| Crystal | Space group | Method | Remark | Result |
|---|---|---|---|---|
| trigonal ordered BaSr1.5Ca0.5MgSi2O8 | P3m1 | HSE06 | - | calculated SOC-corrected band gap 6.64 eV |
| AuZn3Ga | P21 | r2SCAN | - | Re(ε) at 633 nm -21; imaginary dielectric function ε2(633 nm) 32 |
| tetragonal AgGe2Sc | P4/mmm | r2SCAN | - | formation enthalpy -0.3 eV/atom |
| Ca2Ni3Ge2 | C2/m | r2SCAN | - | L* (CIELAB colour) 74; CIELAB a* (+ red, − green) 0.00; yellowness (b*) 4; CIELAB chroma C* 4 |
| orthorhombic Ca2Ge4IrRh | Amm2 | r2SCAN | - | occupation n_4d per Rh atom 8.5; band center ε_4d − EF of occupied Rh states -2.88 eV; occupation n_5d per Ir atom 8.2; band center ε_5d − EF of occupied Ir states -3.08 eV; occupation n_4s per Ge atom 1.5; band center ε_4s − EF of occupied Ge states -8.73 eV |
| tetragonal As4AuCa2Pd3 | P-4m2 | r2SCAN | - | ωp 3.89 eV; √⟨v_F²⟩ 6.41 ×10⁵ m/s; product of resistivity and mean free path 21.6 ×10⁻¹⁶ Ω m²; smallest principal plasma frequency 2.89 eV; maximum plasma frequency 4.31 eV; resistivity scaling figure of merit ρλ for the best axis 17.6 ×10⁻¹⁶ Ω m² |
| tetragonal Mg6MnO8V | P4/mmm | r2SCAN | - | paramagnetic Curie temperature θp -649 K |
| FeB-type CuY | - | r2SCAN | - | electronic density of states at the Fermi level N(EF) 0.62 per eV per atom |
| rhombohedral Ba2ClN | R3m | r2SCAN+rVV10 | - | mh (∥ ab) 4.9 m_0; hole effective mass along c 44 m_0 |
| hexagonal CuGa2Mg5 | P6_3/mmc | r2SCAN | metallic, and in good metals electrons carry most of the heat | bulk/shear modulus ratio 1.67; vl 5.38 km/s; transverse wave speed cT 3.11 km/s; Debye sound velocity vD 3.45 km/s; T_Debye 382 K; minimum lattice thermal conductivity 0.89 W/mK |
| tetragonal ordered LaIn0.75Ga0.25 | P4/mmm | r2SCAN | - | Fermi-level DOS projected onto La 5d orbitals (per eV per La atom) 0.52; Fermi-level DOS projected onto La 4f orbitals (per eV per La atom) 0.057; Fermi-level DOS projected onto In 5s orbitals (per eV per In atom) 0.033; Fermi-level DOS projected onto In 5p orbitals (per eV per In atom) 0.19; Fermi-level DOS projected onto Ga 4s orbitals (per eV per Ga atom) 0.035; Fermi-level DOS projected onto Ga 4p orbitals (per eV per Ga atom) 0.21 |
| monoclinic Co2La3Zn4 | C2/m | r2SCAN | - | electric field gradient (EFG) Vzz at cobalt nuclei 3.36 ×10²¹ V/m²; asymmetry parameter of the electric field gradient at Co 0.24; size of the Co NMR quadrupolar coupling CQ 34.2 MHz; highest nuclear quadrupole resonance frequency of cobalt 7.28 MHz |
| Y2TaRu5Si2 | P4/mbm | r2SCAN | - | volume-normalized absorption cross section of a small nanosphere in water (400–700 nm) 8.3 μm²/μm³; volume-normalized absorption cross section of a small nanosphere in water (700–1350 nm) 3.7 μm²/μm³ |
| CaYNi2As2 | P-3m1 | r2SCAN | - | ωp 3.52 eV; √⟨v_F²⟩ 5.82 ×10⁵ m/s; product of resistivity and mean free path 23.7 ×10⁻¹⁶ Ω m²; smallest principal plasma frequency 0.53 eV; maximum plasma frequency 4.30 eV; resistivity scaling figure of merit ρλ for the best axis 16.0 ×10⁻¹⁶ Ω m² |
| triclinic C16H24N6O6S2 | P-1 | r2SCAN+rVV10 shifted to the HSE06 gap | - | n (λ = 589 nm, E at 33° to c) 1.56; refractive index for 589 nm light polarised at an angle of 39° to the a-axis 1.78; refractive index for 589 nm light polarised at an angle of 39° to the b-axis 1.85 |
| trigonal Ni3Pt2Sn4 | P3m1 | r2SCAN | metallic, and in good metals electrons carry most of the heat | bulk/shear modulus ratio 2.49; vl 4.42 km/s; transverse wave speed cT 2.26 km/s; Debye sound velocity vD 2.53 km/s; T_Debye 291 K; minimum lattice thermal conductivity 0.74 W/mK |